Calculated properties

We ran r2SCAN meta-GGA on interstitial F next to interstitial O in diamond-cubic Ge in Fd-3m (at the measured lattice, charge -1, Cs symmetry, atom: the defect's O, with 2 Ge as neighbours) (remark: the cell may be too small) and found that its highest local vibrational mode (LVM) frequency with only this atom allowed to move is 780 cm⁻¹, its single-atom vibrational frequency along the axis of intermediate stiffness with all other atoms frozen is 416 cm⁻¹ and its lowest vibrational wavenumber from the single-atom partial Hessian (all other atoms frozen) is 122 cm⁻¹.

We ran HSE06 on r2SCAN geometries on a Zn atom (bonded to 4 O; 3.83 Å from the defect) at interstitial H (charge -1; as H on metal; nearest metals Zn at 1.7 Å, Ga at 1.7 Å, Ga at 2.8 Å, Ga at 3.0 Å and Ga at 3.4 Å) in amorphous gallium-zinc oxide (2:1 Ga:Zn) (remark: such values missed their lab check; a learned potential made the glass; usually not the lowest form at this charge) and found that its electric quadrupole interaction constant C_Q(⁶⁷Zn) is 15.9 MHz.

We ran r2SCAN+rVV10 on a gain peak (mostly the symmetric C-H stretch of CH3 bonded to Al) in the infrared difference spectrum (after less before, reacting groups only, field normal to the surface, 20 cm-1 line width) of the step O-SiMe3* + Al2Me6 → O-Al2Me5* + SiMe4 (earlier: SiMe3(NMe2) binds at O-H and loses NMe2 as HNMe2) on hydroxylated (0001) surface of α-Al2O3 at a bridging OH coverage of 15.3 nm⁻² (1.4 nm² cell) (remark: such values missed their lab check in r2SCAN+rVV10; the product may have lower forms) and found that its harmonic vibrational frequency is 2990 cm⁻¹.

We ran HISS on Na_i-Ge_Si in alpha-quartz silica (net spin 0 μB at charge +1 and 1 μB at charge 0, in a metastable form at charge 0) (remark: one charge is never the lowest (negative U); such values missed their lab check) and found that its vertical photoionization energy for electron emission from charge state 0 is 4.76 eV and its vertical emission energy for radiative capture of a hole by the defect in charge state 0 is 4.21 eV.

We ran harmonic transition-state theory on r2SCAN+rVV10//rev-vdW-DF2 on the fragmentation of surface-bound SiH3CH3 into CH3 and SiH3 adsorbates on Si-terminated NiSi2(111) after preadsorption of 9.5 × 10¹⁴ Cl atoms/cm² (1.15 nm² cell) (remark: the same calculation in rev-vdW-DF2 missed its lab check on clean surfaces' barriers; the surface itself rearranges; the layer rearranges into a higher form than its reference, and a lower one may exist; the barrier may be too high, as the path starts above the reactants' lowest state) and found that its log10 of the reverse rate coefficient in s⁻¹ per surface site at 300 °C, for unit coverages of the reacting species is -5.8.

When a shorted capacitor of polar (Pca21) Hf0.5Zr0.5O2 (001) between W(110) electrodes (8 cation planes thick, ordered alloy, at -2% biaxial strain, bcc W strained to fit the film, abrupt single-domain model, polarization counted from cubic fluorite) is calculated with PBEsol on r2SCAN+rVV10 geometries (remark: not checked against measurements), the electric field across the film thickness (negative when opposing the polarisation) is 2.0 MV/cm.

We ran r2SCAN meta-GGA on a Zn atom (neighbours O at 1.94, 2.02, 2.03 and 2.04 Å; nearest metal In at 3.03 Å; 2.08 Å from the defect) at an O vacancy holding one H (charge 0; as H on metal; the missing O was bonded to 2 Ga and 1 Zn; nearest metals Ga at 1.8 Å, Ga at 1.9 Å, Zn at 2.1 Å, Zn at 3.5 Å and In at 3.7 Å) in amorphous In-Ga-Zn oxide (In:Ga:Zn = 1:4:1) (remark: not checked against measurements; a learned potential made the glass; it may ionize in a larger cell; the isotropic part lacks core polarization; this form is never the stable one in HSE06) and found that its ⁶⁷Zn isotropic hyperfine parameter A_iso is 30.8 MHz, its ⁶⁷Zn hyperfine tensor eigenvalue closest to zero is 27.3 MHz, its intermediate-magnitude principal value of the ⁶⁷Zn hyperfine tensor is 28.3 MHz and its principal value of A(⁶⁷Zn) with the largest magnitude is 36.8 MHz.

We ran HSE06 hybrid DFT on Tc on Hf's site in monoclinic HfO2 in P21/c (charge -2, spin 1/2, about C1 symmetry, nucleus: Hf with 7 O at 2.00 to 2.25 Å, 3.28 Å from the atom with the most spin) (remark: hardly checked against measurements for such a metal; the isotropic part lacks core polarization) and found that its ¹⁷⁷Hf isotropic hyperfine parameter a_iso is 6.20 MHz and its axial part (A∥ − A_iso)/2 of the ¹⁷⁷Hf hyperfine tensor is 0.26 MHz.

We ran ωB97M-V/SMD//B3LYP-D4 on the second saddle point for aqueous scission of the Si-N bond in Si(NHSiH3)2(OH)-NHSiH3 by HF in the presence of HCl (silicon nitride cluster model) (3 further explicit waters, etchant at 1 mol/L, its parts already together, associative path; at this point: H transfer) and found that its Si-N WBO (bond to leaving group) is 0.43 and its IAO-derived partial atomic charge on the N being displaced is -0.94 e.

We ran PW6B95-D3(BJ) on a saddle from the learned potential OrbMol-v2 on gas-phase ligand exchange between Zr(C2H5)Cl3 and Zn(C2H5)2 to form Zr(C2H5)2Cl2 and Zn(C2H5)Cl (remark: not checked against measurements; DFT didn't confirm this saddle) and found that its electronic energy change from the separated reactants to the transition structure on the singlet potential energy surface is -28.8 kJ/mol.

When a Va_O center in rock-salt magnesium oxide (net spin 0 μB at charge +2 and 1 μB at charge +1) is calculated with HSE06 hybrid DFT, the ΔQ (+2/+1) is 1.42 amu^½ Å and the maximum atomic displacement between charge states +2 and +1 is 0.09 angstrom.

We ran r2SCAN with HSE06 band edges on Li on Ga's site in Ga3AlP4 in P-43m (an ordered alloy) and found that its zero-phonon line for electron capture in charge state -1 is 1.53 eV, its relaxation energy for electron capture in charge state -1 is 0.17 eV, its ⟨ħω⟩ (e⁻ capture, initial q = -1) is 38 meV, its lower-bound estimate of the Huang–Rhys parameter S for electron trapping in charge state -1 is 4.4, its configuration-coordinate crossing-point barrier for electron capture by the -1 charge state is 2.72 eV and its FWHM at room temperature of the luminescence from electron capture by a centre of charge -1 is 0.24 eV.

We ran LAK on r2SCAN geometries on an O atom (bonded to 3 In; 3.21 Å from the defect) at an O vacancy holding one H (charge -1; as H on metal; the missing O was bonded to 2 In and 1 Ga; nearest metals In at 1.9 Å, In at 2.0 Å, Ga at 2.8 Å, In at 3.4 Å and In at 3.4 Å) in amorphous indium-gallium oxide (2:1 In:Ga) (remark: such values missed their lab check; a learned potential made the glass; it may ionize in a larger cell; metals trap two of the electrons, and in HSE06 such forms are almost never as stable as charge +1; includes a lasting rearrangement of the glass) and found that its C_Q(¹⁷O) is 2.83 MHz.

We ran B3LYP-D4/C-PCM on the second transition state in the aqueous cleavage of the B-O bond of B(OH)2-OSi(OH)3 (a cluster model of borosilicate glass) by HF (2 further explicit waters, etchant at 1 mol/L, associative path; at this point: H transfer) and found that its B–O distance to the leaving group is 1.559 angstrom and its imag. freq. (abs. value) is 263 cm⁻¹.

When gaseous SnMe3(SiMe3) (name: trimethyl(trimethylsilyl)tin) is calculated with G0W0@ωB97X-D3(BJ)//ωB97X-D3(BJ) (remark: not checked against measurements), the negative of the energy of occupied level 8 relative to vacuum, counted from the highest, degenerate levels grouped is 16.0 eV, the negative of the energy of occupied level 9 relative to vacuum, counted from the highest, degenerate levels grouped is 21.6 eV, the negative of the energy of occupied level 10 relative to vacuum, counted from the highest, degenerate levels grouped is 22.0 eV, the negative of the energy of occupied level 11 relative to vacuum, counted from the highest, degenerate levels grouped is 22.1 eV and the negative of the energy of occupied level 12 relative to vacuum, counted from the highest, degenerate levels grouped is 22.9 eV.

When a Cl_As center in ordered In0.25Al0.75As in P-43m, no. 215 (an ordered alloy) is calculated with r2SCAN with HSE06 band edges, the (2+/0) defect level above the top of the valence band is 1.22 eV and the (2+/0) defect level below the bottom of the conduction band is 0.93 eV.

When the gas-phase abstraction Ir(EtCp)(CO)2 + O → Ir(cyclo[C(CHCH3)CHCHCHCH])(CO)2 + OH is calculated with transition-state theory with Eckart tunneling on r2SCAN-D4//ωB97X-D3(BJ) (remark: not checked against measurements; overstated, as the saddle lies below the reactants), the base-10 logarithm of the limiting high-pressure rate constant k∞ in cm³ molecule⁻¹ s⁻¹ at 100 °C is -9.2, the base-10 logarithm of the limiting high-pressure rate constant k∞ in cm³ molecule⁻¹ s⁻¹ at 200 °C is -9.2, the base-10 logarithm of the limiting high-pressure rate constant k∞ in cm³ molecule⁻¹ s⁻¹ at 300 °C is -9.2 and the base-10 logarithm of the limiting high-pressure rate constant k∞ in cm³ molecule⁻¹ s⁻¹ at 400 °C is -9.1.

We ran rev-vdW-DF2 with HSE06 band edges on an Ag_Zn center in ordered Mg0.25Zn0.75Se in P-43m, no. 215 (an ordered alloy, with the pure elements as reservoirs) (remark: not checked against measurements) and found that its defect formation energy E^f for a mid-gap Fermi level is 1.77 eV and its defect charge state q (EF at midgap) is -1 e.

We ran DLPNO-CCSD(T)/CBS//B3LYP-D4 plus ωB97M-V/SMD solvation on the aqueous reaction H3PO4 + H4O7Si4 (SMILES O[Si]12O[SiH]3O[SiH](O[SiH](O3)O1)O2) → H7O11PSi4 (SMILES O=P(O)(O)O[Si]1(O)O[SiH]2O[SiH](O)O[SiH](O2)O1) (undissociated molecules at 1 mol/L in pure water, no explicit solvent) (remark: checked against only a few measurements) and found that its reaction Gibbs energy ΔrG at 25 °C is -52.6 kJ/mol.

We ran PBEsol ΔSCF on r2SCAN+rVV10 geometries on an N atom (bonded to 3 Si) of intact adsorbed trisilylamine on bare TiO2 anatase (101) surface (coverage 0.86 per nm²) (remark: its lab check passed, but had no case like this; at best metastable, as a reacted form is lower) and found that its N 1s core-level binding energy (CLBE, from the surface's pre-adsorption vacuum level, aligned to one measured peak) is 403.62 eV.

We ran r2SCAN ΔSCF on r2SCAN+rVV10 geometries on a Cl atom (bonded to In, and to Ir of the surface; one of 2 alike) of intact adsorbed InCl3 on Ir(111) with a quarter monolayer of O adsorbed at fcc hollows in a (2×2) pattern (coverage 0.98 per nm²) (remark: not checked against measurements; partly dissociated, with a bond stretched by over 18%) and found that its Cl 2p3/2 binding energy shift relative to Cl bonded to In in gas-phase InCl3 (work function of the adsorbate-free surface added) is -2.78 eV, its Cl 2p3/2 BE shift, initial-state part (adsorbate-free surface WF added, reference: Cl bonded to In in gas-phase InCl3) is 0.10 eV and its Cl 2p3/2 BE shift due to final-state effects, referenced to Cl bound to In in InCl3 vapor (WF of the adsorbate-free surface added to the BE) is -2.88 eV.

We ran RPBE//rev-vdW-DF2 on SiFN(CH3)2* → N(CH3)2* + SiF* on the Si-terminated ZrSi2(021) surface (c < a < b) (remark: not checked against measurements) and found that its energy of reaction with all species adsorbed separately is -0.52 eV.

We ran HSE06 hybrid DFT on N_i-Sc_Al in wurtzite aluminum nitride in P63mc, no. 186 (charge +2, spin 1/2, about Cs symmetry, nucleus: N with 1 N at 1.18 Å, 1 Al at 1.93 Å and 1 Sc at 2.34 Å, part of the defect and with the most spin, mean of 2 alike) and found that its isotropic ¹⁴N hfcc is 15.4 MHz, its axial part b of the ¹⁴N hyperfine interaction (A∥ = a_iso + 2b) is 23.2 MHz, its ¹⁴N NQCC is 5.00 MHz, its electric field gradient asymmetry parameter is 0.15, its integrated spin magnetization in the atom's Voronoi volume is 0.399 electrons and its s-projected spin magnetization within the atom's PAW sphere is 0.009 electrons.

We ran PBEsol on HSE06 geometries on Zn_Ga-W_In in IGZO (InGaZnO4) in P2/m, no. 10 (Ga and Zn ordered in rows, charge +1, spin 1/2, on the In site with 6 O at a mean 2.19 Å, about C1 symmetry, nucleus: Zn with 5 O at 1.96 to 2.25 Å, part of the defect, 3.68 Å from the atom with the most spin) (remark: the isotropic part lacks core polarization) and found that its isotropic hyperfine coupling constant of ⁶⁷Zn is 0.63 MHz and its Zn-67 anisotropic HFCC A_dip (A∥ = A_iso + 2A_dip) is 0.07 MHz.